{"compound": "Ca3 Ir1 O6", "space_group": "Fm-3m", "method": "PBEsol", "net magnetic moment [μB per atom]": 0.13}
{"compound": "YAu4Ag2", "space_group": "I4/mmm", "method": "PBEsol", "remark": "doubtful: two programs disagree under PBEsol", "refractive index at 193 nm": 0.961}
{"compound": "As1 Au8 Ba2 Bi3", "space_group": "Pm", "method": "MACE-MPA-0 (machine-learned potential)", "remark": "doubtful: it relaxed to a cell whose proportions differ from the given one's by over 8%", "lowest optical phonon at the zone centre (negative if imaginary) [cm⁻¹]": 15.07}
{"compound": "Fe3 In1 Pt4", "space_group": "Pmmm", "system": "cell parameters taken from Fe3Pt4Al", "method": "r2SCAN", "density of states within about 0.2 eV of the Fermi level [states/eV per atom]": 0.525, "spin polarisation near the Fermi level [%]": -58.63, "largest spin moment on one atom [μB]": 3.284, "orbital moment of the most magnetic element [μB]": 0.061}
{"compound": "TaMnPd6", "space_group": "P4/mmm", "system": "at 15 GPa", "method": "LDA", "volume [Å³ per atom]": 13.5}
{"compound": "Cs1 Cu1 Se1", "space_group": "Cmcm", "method": "r2SCAN", "formation energy [eV per atom]": -0.86}
{"compound": "ordered Si1.5Ge0.5C", "space_group": "Cm", "method": "LDA", "volume [Å³ per atom]": 12.8}
{"compound": "CrB-type yttrium monosilicide", "measured": "band gap = 0 eV (metallic, no gap)", "method": "PBEsol", "calculated band gap [eV]": 0.00}
{"compound": "Al1 Mg2 Na1 S3 Se1", "space_group": "Cm", "system": "+2% biaxial strain parallel to (010), zero out-of-plane strain", "method": "HSE06", "mean distance to the nearest neighbour [Å]": 2.402, "shortest distance from Se to its first shell of neighbours [Å]": 2.401, "longest distance from Se to its first shell of neighbours [Å]": 2.857}
{"compound": "C3 Si2", "space_group": "C2/m", "system": "+2% strain along [100], no Poisson relaxation", "method": "PBEsol+D3(BJ)", "calculated band gap [eV]": 0.66}
{"compound": "Ag1 Cu4 Ga2 Li1 S8", "space_group": "Amm2", "system": "-1% equibiaxial strain in (010)", "method": "LDA", "calculated band gap [eV]": 0.00}
{"compound": "Al1 Mg1 Ni2", "space_group": "P4/mmm", "method": "WC", "density of states within about 0.2 eV of the Fermi level [states/eV per atom]": 0.515, "mean Fermi velocity [10⁵ m/s]": 4.849}
{"compound": "FePt3Cd2", "space_group": "P4/mmm", "method": "HSE06", "remark": "without LO-TO splitting", "highest zone-center phonon frequency [cm⁻¹]": 242}
{"compound": "W2CrMn", "space_group": "Fm-3m", "method": "PBEsol", "lowest optical phonon at the zone centre (negative if imaginary) [cm⁻¹]": 160.4}
{"compound": "tetragonal SZO", "space_group": "I4/mcm", "measured": "SrZrO3 (Pnma): formation enthalpy = -1767.3 kJ/mol (298 K)", "method": "BLYP", "formation energy [eV per atom]": -3.56}
{"compound": "Na3 O4 Pu1", "space_group": "Fmmm", "system": "+3.6% equibiaxial strain in (001)", "method": "PET-OMat-S (machine-learned potential)", "lowest optical phonon at the zone centre (negative if imaginary) [cm⁻¹]": 29.62}
{"compound": "scheelite-type zirconium orthosilicate", "method": "HSE06", "mean electron effective mass [electron masses]": 3.70}
{"compound": "Pd1 Ti5", "space_group": "P4/mmm", "system": "[001] axis strained uniaxially by +1.6%", "method": "PBEsol", "density of states within about 0.2 eV of the Fermi level [states/eV per atom]": 1.241, "energy relative to the unstrained cell [meV/atom]": 0.836, "uniaxial stress, positive in tension [GPa]": 1.261}
{"compound": "Al3 As2 In3 P4", "space_group": "P3m1", "method": "PET-OMat-S (machine-learned potential)", "elastic constant C44 [GPa]": 31.31, "Poisson's ratio (Hill average)": 0.269, "Vickers hardness (empirical estimate) [GPa]": 5.301, "longitudinal speed of sound in a polycrystal [km/s]": 5.301, "transverse speed of sound in a polycrystal [km/s]": 2.978, "elastic Debye temperature [K]": 340.0}
{"compound": "Nb2 Re1 S8 W1", "space_group": "Pmm2", "system": "cell parameters taken from Nb2WReSe8", "method": "r²SCAN+rVV10", "bulk modulus [GPa]": 27}
{"compound": "CaMgSn2P4", "space_group": "I-4", "method": "r²SCAN+D3(BJ)", "remark": "doubtful: it includes the strain energy of another functional's geometry", "formation energy [eV per atom]": -0.47}
{"compound": "Cd2 Ta3", "space_group": "I4/mmm", "method": "r2SCAN", "density of states within about 0.2 eV of the Fermi level [states/eV per atom]": 0.464}
{"compound": "N5 O2 Ta2 Y3", "space_group": "I4/mmm", "system": "under an applied pressure of 15 GPa", "method": "PET-OMAD-S (machine-learned potential)", "volume [Å³ per atom]": 12.3}
{"compound": "HfTi2Mo2N5", "space_group": "R-3m", "method": "BEEF-vdW", "calculated band gap [eV]": 0.00}
{"compound": "Mn4Ni5", "space_group": "I4/mmm", "method": "r2SCAN", "remark": "not the ground state", "transverse speed of sound in a polycrystal [km/s]": 3.000, "elastic Debye temperature [K]": 431.7}
{"compound": "La1 Rb2 Te4 Y1", "space_group": "P2/m", "method": "HSEsol", "calculated band gap [eV]": 2.06}
{"compound": "Pt1 V5", "space_group": "C2/m", "method": "HSE06", "elastic Debye temperature [K]": 418.2}
{"compound": "As2 Ba2 Mn1 N1 Ni1", "space_group": "P1", "system": "moments aligned in the same direction", "method": "PBEsol", "density of states within about 0.4 eV of the Fermi level [states/eV per atom]": 0.494, "spin polarisation near the Fermi level [%]": 8.18, "largest spin moment on one atom [μB]": 1.246}
{"compound": "ordered Hg0.75Mg0.25S", "space_group": "Amm2", "system": "+3.6% [001]/[010] shear strain", "method": "r2SCAN", "energy relative to the unstrained cell [meV/atom]": 2.432, "shear stress [GPa]": 0.861}
{"compound": "LaRuAl", "space_group": "C2/m", "method": "r2SCAN", "volume [Å³ per atom]": 22.2}
{"compound": "Ti2S3Se", "space_group": "P3m1", "method": "r²SCAN+rVV10", "calculated band gap [eV]": 0.00}
{"compound": "Fe5 Mn2 Pd3", "space_group": "P2/m", "method": "MACE-MPA-0 (machine-learned potential)", "bulk modulus [GPa]": 125}